Calculated properties

r2SCAN shifted to the HSE06 gap run on Ba2LaPaO6 (space group P21/c) finished: index of refraction at 589 nm almost perpendicular to the ab-plane = 1.95, real part of the refractive index for E ∥ b at 589 nm = 1.96, principal refractive index at 589 nm (3° from a) = 1.97
r2SCAN+rVV10 shifted to the HSE06 gap run on intermetallic Rb₂K₂HgBi₂ (space group R-3m) finished: ordinary refractive index at 589 nm = 2.56, index of refraction for c-polarized light (589 nm) = 5.83
r2SCAN+U shifted to the HSE06 gap run on cobalt manganese oxide (Co₃Mn₅O₁₆) (space group Cm) finished: principal refractive index at 589 nm (axis inclined 24° to c) = 2.84, real part of the refractive index for E ∥ b at 589 nm = 3.02, principal refractive index at 589 nm (25° from a) = 3.02
r2SCAN+U shifted to the HSE06 gap run on copper nickel iron fluoride (CuNiFeF₆) (space group P4₂nm) finished: ordinary refractive index at 589 nm = 1.05, index of refraction for c-polarized light (589 nm) = 0.74
r2SCAN+U shifted to the HSE06 gap run on NH4VBP2O8(OH) (space group P21/c) finished: principal refractive index at 589 nm (26° from a) = 1.60, real part of the refractive index for E ∥ b at 589 nm = 1.62, principal refractive index at 589 nm (axis inclined 40° to c) = 1.64
r2SCAN+rVV10 shifted to the HSE06 gap run on potassium silver zinc chloride (KAg₂Zn₂Cl₇) (space group R32) finished: ordinary refractive index at 589 nm = 1.62, index of refraction for c-polarized light (589 nm) = 1.56
r2SCAN+rVV10 shifted to the HSE06 gap run on Li2TcI6 (space group R-3) finished: ordinary refractive index at 589 nm = 3.55, index of refraction for c-polarized light (589 nm) = 3.47
r2SCAN+rVV10 shifted to the HSE06 gap run on sodium zinc gallium chloride (NaZn₂GaCl₆) (space group C2/c) finished: principal refractive index at 589 nm (axis inclined 36° to c) = 1.81, principal refractive index at 589 nm (44° from a) = 1.84, real part of the refractive index for E ∥ b at 589 nm = 1.85